crystal	symmetry	functional	remark	Ti₂ZnSi–Ta₂ZnSi mixing energy (Pmmm endmembers as reference) [meV/atom]
tantalum titanium zinc silicide TaTiZnSi	Fmmm	r2SCAN	doubtful: it includes the strain energy of another functional's geometry	-26.57